DFT results

At the HSE06 level, tetragonal HfIr2Cu intermetallic (P4/mmm, no. 123) shows a theoretical band gap of 0.00 eV.

At the r2SCAN level, CoCu3Ni4 (P4/mmm) shows a D_calc of 9.253 g/cc, a mean NN distance of 2.470 Å, a lattice parameter along the a axis of 2.487 Å, a c lattice constant of 14.05 Å and a mean distance d_avg of the 12 nearest atoms from the Cu site of 2.496 Å.

According to HSE06, HfZr2Ti2O10 (R3m) has a theoretical band gap of 3.32 eV.

According to r2SCAN, tetragonal hafnium niobium oxide HfNbO4 (I-4m2, no. 119) has a D_calc of 6.859 g/cc, a mean NN distance of 2.041 Å, a lattice parameter along the a axis of 3.969 Å, a c lattice constant of 10.31 Å and a mean distance d_avg of the 6 nearest atoms from the Nb site of 2.052 Å.

At the HSE12s+SOC level, rhombohedral TaS2H (R3m, no. 160) shows a theoretical band gap of 2.67 eV.

At the PBEsol level, cubic gadolinium aluminum oxide Gd3Al5O12 (Ia-3d, no. 230) (lattice fixed to that of Gd3Ga5O12) shows a Voigt–Reuss–Hill shear modulus of 90.11 GPa, an E_VRH of 220.0 GPa, a C11 of 244.5 GPa, a C12 of 74.57 GPa, a C44 of 93.71 GPa and a max. atomic spin moment ms of 6.883 μ_B.

According to MACE-MPA-0 (machine-learned potential), orthorhombic silver uranium oxide Ag2UO4 (Cmmm, no. 65) (remark: without LO-TO splitting) has a highest optical phonon frequency at Γ of 548 cm^-1.

At the OFR2 level, CoAg2Ni6Cu6 (Fmm2) shows a net magnetization of 0.32 μB/atom.

At the r2SCAN level, ScMn6Al2Ge4 (P-6m2) (spins alternating (0001) planes) shows a density of states within about 0.4 eV of the Fermi energy of 0.663 states/eV per atom and a max. atomic spin moment ms of 2.369 μ_B.

At the r2SCAN level, CsInS2 (R-3m) (on the lattice of CsScS2) shows a me* of 0.39 m0.

According to HSE06+D3, monoclinic C7H5N (Pc, no. 7) has a theoretical band gap of 4.63 eV.

At the MS2 level, tetragonal silver gallium aluminum selenide AgGa4AlSe8 (P-42m, no. 111) (lattice fixed to that of AgIn4AlSe8) shows a me* of 0.16 m0.